Task: estimate the LAK + Landauer transport result for the bcc Mo(110) / R-3m CaSi2(11-20) junction (layers listed bottom to top, 10:1 commensurate supercell, up to 1.4% strain, close-packed directions misaligned by 1° between successive crystals) (remark: the same calculation in r2SCAN missed its lab check on sharp joins of pure metals; an idealized interface; sensitive to the cell, as the crystal has few channels).
Answer: area-normalized resistance 13.9 fΩ m², mean reflection coefficient for electrons arriving from the bottom Mo layer 95.1 %, mean electron reflection probability, upper CaSi2 side 60.2 % and Landauer conductance per unit cross-sectional area 0.05600 ×10¹⁵ S/m²

Task: estimate the LAK + Landauer transport result for the N-terminated rock-salt TaN(111) / MnP-type NiSi(010) junction (layers listed bottom to top, 10:3 commensurate supercell, up to 1.7% strain, close-packed directions misaligned by 7° between successive crystals) (remark: the same calculation in r2SCAN missed its lab check on sharp joins of pure metals; an idealized interface; may not be converged).
Answer: area-normalized resistance 3.52 fΩ m², average reflected fraction of electrons incident from the lower TaN crystal 87.4 %, mean electron reflection probability, upper NiSi side 61.1 % and Landauer conductance per unit cross-sectional area 0.2110 ×10¹⁵ S/m²